DFT results

Formula; Symmetry; Case; Theory; Remark; ³¹P isotropic hyperfine interaction a_iso [MHz]; b(³¹P) (A∥ = a + 2b) [MHz]
zinc-blende indium monophosphide; -; Ga substituting for P, charge 0, spin 1, about C3v symmetry, nucleus: P with 4 In at 2.56 to 2.57 Å, 4.18 Å from the atom with the most spin, mean of 6 alike; r2SCAN on HSE06 geometries; "the ground state is unsure; the isotropic part lacks core polarization"; 41.3; 12.6
zinc-blende GaP; F-43m; Si on Ga's site next to a vacancy of Ga, charge +1, spin 3/2, about Cs symmetry, nucleus: P with 4 Ga at 2.36 to 2.37 Å, 3.79 Å from the atom with the most spin, mean of 2 alike; DD-PBE0 on HSE06 geometries; "the ground state is unsure; the isotropic part lacks core polarization"; 10.3; 6.89